Simulation summary

Sn7Co2Y3 (Cmmm) | r2SCAN | mean imaginary dielectric constant ε₂ due to interband transitions at wavelengths of 800 to 2500 nm: 28
Mo6TaTi (P4/mmm) | r2SCAN | mean imaginary dielectric constant ε₂ due to interband transitions at wavelengths of 800 to 2500 nm: 40
L21 InCu2Gd | r2SCAN | mean imaginary dielectric constant ε₂ due to interband transitions at wavelengths of 800 to 2500 nm: 26
Ga2Ir3Mg3B (P-62m) | r2SCAN | mean imaginary dielectric constant ε₂ due to interband transitions at wavelengths of 800 to 2500 nm: 35
Ga3Sc (R-3m) | r2SCAN | mean imaginary dielectric constant ε₂ due to interband transitions at wavelengths of 800 to 2500 nm: 63
ZnFeY2C (P4/mmm) | r2SCAN | mean imaginary dielectric constant ε₂ due to interband transitions at wavelengths of 800 to 2500 nm: 22
GaAg4 (Fdd2) | r2SCAN | mean imaginary dielectric constant ε₂ due to interband transitions at wavelengths of 800 to 2500 nm: 51
BiAg2BaAs (P4/nmm) | r²SCAN+rVV10 | mean imaginary dielectric constant ε₂ due to interband transitions at wavelengths of 800 to 2500 nm: 13